crystal, symmetry, functional, result
monoclinic Cs2Li2PaS4, #12, r²SCAN+rVV10, size of the spin moment per protactinium atom with spin-orbit interaction included 0.85 Bohr magnetons
monoclinic CrRuIr4, #12, DFT (r2SCAN), size of the spin moment per chromium atom with spin-orbit interaction included 2.40 Bohr magnetons; size of the spin moment per ruthenium atom with spin-orbit interaction included 0.28 Bohr magnetons
Cs2Tl3OsO6, C2/m, DFT (r2SCAN), size of the spin moment per osmium atom with spin-orbit interaction included 0.41 Bohr magnetons; total spin moment M_spin with spin–orbit coupling (SOC) 0.94 μB per formula unit
monoclinic NiPt6Cu5, #10, DFT (r2SCAN), size of the spin moment per nickel atom with spin-orbit interaction included 1.09 Bohr magnetons; size of the spin moment per platinum atom with spin-orbit interaction included 0.13 Bohr magnetons; total spin moment M_spin with spin–orbit coupling (SOC) 1.92 μB per formula unit